{"compound": "ZnO", "space_group": "P63mc", "system": "-1% biaxial strain in the (11-20) plane", "measured": "unstrained ZnO (wurtzite, P63mc): band gap = 3.2 eV", "method": "GW (G0W0 from r2SCAN)", "theoretical direct band gap [eV]": 2.226}
{"compound": "marcasite-type RuN₂", "system": "uniaxial strain ∥ [001]: +4.5%, transverse dimensions constant", "method": "HSE12s", "theoretical band gap [eV]": 0.00}
{"compound": "InPbSb", "space_group": "P3m1", "method": "HSE", "highest Γ-point phonon frequency of the simulation cell [cm-1]": 123.0}
{"compound": "TaMo₅", "space_group": "P2/m", "method": "GGA-PBEsol", "near-Fermi-level density of states (DOS, window half-width ≈ 0.4 eV) [states/eV per atom]": 0.528, "highest Γ-point phonon frequency of the simulation cell [cm-1]": 270.2}